Calculated properties

Task: estimate the r2SCAN result for barium bismuth niobate (BaBi2Nb2O9) in Cmc21.
Answer: convex hull distance ΔE_hull 0.0 meV atom⁻¹, cohesive energy E_c 5.69 eV/atom, volumetric mass density 7.31 g cm⁻³ and DFT+SOC formation energy -2.407 eV/atom

Q: What does r2SCAN give for Pt2V4CN in P-3m1?
A: The Fermi-level density of states g(E_F) in the presence of SOC is 0.62 per eV per atom and the binding energy per atom relative to free atoms (SOC included) is 5.94 eV/atom.

Q: What does r2SCAN give for ordered LaIn0.5Ga1.5 in Fmmm?
A: The lanthanum 5d occupation number per atom is 2.0, the La 5d-band center vs. E_F (occupied states) is -1.67 eV, the lanthanum 4f occupation number per atom is 0.1, the La 4f-band center vs. E_F (occupied states) is -1.39 eV, the indium 5s occupation number per atom is 1.0 and the In 5s-band center vs. E_F (occupied states) is -6.06 eV.

Q: What does r²SCAN+rVV10 give for Sr4ZnGa in P4/mmm?
A: The magnetization M is 0.1 Bohr magnetons per atom.

Q: What does r2SCAN give for ordered Mg0.75Cd0.125Zn0.125O in P4/mmm?
A: The ⟨q_Bader⟩(Mg) is 1.75 e, the ⟨q_Bader⟩(Cd) is 1.23 e, the ⟨q_Bader⟩(Zn) is 1.30 e and the ⟨q_Bader⟩(O) is -1.63 e.

Task: estimate the r2SCAN result for CsAu5Ga9 in P63/mmc.
Answer: volume per atom 21 A^3/atom

Q: What does r2SCAN give for Cu3La2Si5 in Ibam?
A: The resistivity–mean free path product along the worst axis is 41.3 ×10⁻¹⁶ Ω m².

Task: estimate the r²SCAN+rVV10 result for BiY6As3P2 in C2/m.
Answer: As 4s-band center vs. E_F (occupied states) -10.43 eV, arsenic 4p occupation number per atom 4.0, As 4p-band center vs. E_F (occupied states) -2.36 eV, phosphorus 3p occupation number per atom 4.0 and P 3p-band center vs. E_F (occupied states) -2.42 eV